Computed values

A15 W3Si, H_i^{0}, supercell size: 32 atoms / HSE06 / mean density of states in a window of roughly ±0.4 eV centred on EF: 0.353 states/eV per atom
PdCuAu6 (I4/mmm) / PBEsol (remark: doubtful: it relaxed to a cell whose proportions differ from the given one's by over 8%) / mean density of states in a window of roughly ±0.4 eV centred on EF: 0.348 states/eV per atom
KRhTe2 (10-10) (P-3m1), 17.7 Å thick / PBEsol / ionisation energy: 3.91 eV
Ag2AlAsS4 (P1) / BEEF-vdW / calculated largest Eg near the Fermi energy: 1.539 eV / calculated HOMO-LUMO gap: 1.539 eV